HSE06 hybrid DFT predicts that Au7Pt (Fm-3m, no. 225) has a DOS within ~0.2 eV of EF of 0.214 states/eV per atom.
HSE06 hybrid DFT gives LuRhAu2 (P4/mmm) (on the lattice of ScRhAu2) a DOS within ~0.2 eV of EF of 0.130 states/eV per atom.
DFT-LDA predicts that PtAl7 (Fm-3m, no. 225) (remark: doubtful) has a DOS within ~0.2 eV of EF of 0.418 states/eV per atom.
DFT (PBEsol) gives SnSiGe2 (P3m1) (+3% biaxial strain in the (0001) plane, other dimensions held) a DOS within ~0.2 eV of EF of 0.088 states/eV per atom, a strain energy of 19.67 meV/atom and an avg. in-plane stress (+ = tension) of 4.119 GPa.
DFT-LDA gives Mg3Sc2Ru (P4/mmm) a DOS within ~0.2 eV of EF of 0.456 states/eV per atom.
PBEsol+SOC predicts that ordered YP0.25Sb0.75 (Cmmm, no. 65) (with the lattice vectors of Sc4PSb3) has a DOS within ~0.2 eV of EF of 0.170 states/eV per atom.
HSE06 hybrid DFT gives HfZrZnAg (P4mm) (on the lattice of HfZrAuAg) a DOS within ~0.2 eV of EF of 0.258 states/eV per atom and a Fermi velocity averaged over the Fermi surface of 6.462 10⁵ m/s.
DFT (PBEsol) gives TiTaW2 (F-43m, no. 216) a DOS within ~0.2 eV of EF of 1.086 states/eV per atom, a Fermi velocity averaged over the Fermi surface of 5.447 10⁵ m/s, an isotropic shear modulus μ (Hill approximation) of 80.89 GPa, an aggregate Young's modulus Y (VRH) of 217.7 GPa, a stiffness matrix element C11 of 346.5 GPa and a stiffness matrix element C12 of 179.1 GPa.
optB88-vdW predicts that Cu7Ge (Fm-3m, no. 225) has a DOS within ~0.2 eV of EF of 0.266 states/eV per atom.
DFT (PBEsol) gives LuCu2 (Fd-3m, no. 227) a DOS within ~0.2 eV of EF of 0.734 states/eV per atom, an isotropic shear modulus μ (Hill approximation) of 33.00 GPa, an aggregate Young's modulus Y (VRH) of 89.92 GPa, a stiffness matrix element C11 of 160.9 GPa, a stiffness matrix element C12 of 82.96 GPa and a stiffness matrix element C44 of 29.52 GPa.
r2SCAN+SOC predicts that CuIr3 (Cmmm, no. 65) has a DOS within ~0.2 eV of EF of 1.367 states/eV per atom and a Fermi velocity averaged over the Fermi surface of 2.931 10⁵ m/s.
optPBE-vdW predicts that Hf2V2CN3 (Cmmm) has a DOS within ~0.2 eV of EF of 0.559 states/eV per atom.